DFT results

Task: estimate the DFT-HSE06 result for a Si atom (bonded to 3 O at 1.64 Å; 0.0 Å from the defect's centre; 5.9 Å into the amorphous SiO2 from the interface) at a Si dangling bond (backed by three O) (charge 0; spin moment 1 μB; 5.9 Å into the amorphous SiO2 from the interface) in a stack of nitrided SiO2 on Si(001) (remark: one small model of the interface).
Answer: intrinsic-atomic-orbital (IAO) charge of Si (ground state) 1.37 e